First-principles data

At the r2SCAN+rVV10 level, HfZr2Ru3Co3Al3 in Imm2 shows an energy of mixing from HfRuCoAl and ZrRuCoAl in the F-43m structure of 0.341 meV/atom.